First-principles data

formula & space group & theory & result \\
\hline
LaSnSbO6 & P312 & r2SCAN meta-GGA & average static dielectric constant 13.4; mean energy ⟨ħω⟩ of the polar phonon modes 57 meV; mean energy of the phonon modes ⟨E$_{ph}$⟩ 45 meV \\
SiTe$_2$ (silicon ditelluride) & I-42d & r²SCAN+rVV10 & vibrational free energy F$_{vib}$ at T = 50 K 30 meV per atom; vibrational free energy F$_{vib}$ at T = 100 K 23 meV per atom; vibrational free energy F$_{vib}$ at T = 200 K -2 meV per atom; vibrational free energy F$_{vib}$ at T = 298 K -38 meV per atom; vibrational free energy F$_{vib}$ at T = 600 K -190 meV per atom; vibrational free energy F$_{vib}$ at T = 1000 K -450 meV per atom \\